Computed values

ThTe (No. 225) by r2SCAN+rVV10 -> mass per unit volume 9.58 g/cm³, energy relative to competing phases 99 meV per atom, cohesive energy 5.61 eV per atom, D(E_F) 0.79 per eV per atom [experimental value: ThTe (CsCl type, Pm-3m): density 10.63 g/cm³ (X-ray density)]